We ran r2SCAN meta-GGA on the point defect N_O in baddeleyite-type hafnium(IV) oxide (O site in a shell of 3 Hf, mean radius 2.08 Å, charge states +4 and +3 with net moments of 1 μB and 0 μB respectively, the +3 state being metastable) (remark: it has rearranged away from the named sites; one charge is never the lowest (negative U); from an extrapolated curve; such values missed their lab check) and found that its relaxation energy (charge +4, from the geometry of charge +3) is 1.61 eV and its Huang Rhys factor (charge +4, from the geometry of charge +3) is 49.

When the point defect Mg_Si in β-trisilicon tetranitride (space group P6_3/m, hexagonal) (N↑ − N↓ equivalent to 2 μB at q = 0 and 1 μB at q = -1) is calculated with HSE06 hybrid DFT (remark: from an extrapolated curve; such values missed their lab check), the relaxation energy (charge 0, from the geometry of charge -1) is 0.55 eV and the Huang Rhys factor (charge 0, from the geometry of charge -1) is 8.0.